* Ag (I4/mmm): PBE+rVV10L (remark: doubtful: it includes the strain energy of another functional's geometry) energy relative to the fcc structure 30.90 meV/atom
* hexagonal close-packed Ir: LDA (remark: doubtful: it includes the strain energy of another functional's geometry) energy relative to the fcc structure 82.37 meV/atom
* body-centered cubic Pt: GFN1-xTB (tight binding) energy relative to the fcc structure 7.41 meV/atom
* hcp Cu: revPBE (remark: doubtful: it includes the strain energy of another functional's geometry) energy relative to the fcc structure 9.02 meV/atom